We ran MACE-MPA-0 (machine-learned potential) on tetragonal Rb₂TlTaSe₄ in I-42m (remark: without LO-TO splitting) and found that its ω_max(Γ) is 260 cm^-1.
When Cu2GaAlS4 in I-42m is calculated with MVS, the calculated direct band gap is 1.756 eV.
When WCo2 in Fd-3m (on the lattice of TaCo2) is calculated with LDA, the DOS near EF (about ±0.2 eV) is 1.699 states/eV per atom, the electron spin polarization in an energy window around EF is -5.87 % and the maximum local spin moment is 0.123 μ_B.
When Hf2PtSe3Te3 in Cm is calculated with vdW-DF-C09 (remark: doubtful: it includes the strain energy of another functional's geometry), the formation energy is -0.8 eV atom⁻¹.
When K2ThCl4IBr in Cm is calculated with HSE06, the calculated Eg is 5.5 eV.
When AlPd2 in I4/mmm is calculated with r2SCAN, the average volume per atom is 14 Å³/atom.
We ran PBEsol on pyroxene-type BiGaO₃ ((010) in-plane biaxial strain of +1.5%) and found that its strain energy per atom is 2.201 meV per atom and its average in-plane normal stress (+ tensile, − compressive) is 1.659 GPa.
We ran PBEsol on monoclinic CsAg₂Cl₂I in P2₁/m and found that its θD^el is 96.23 K.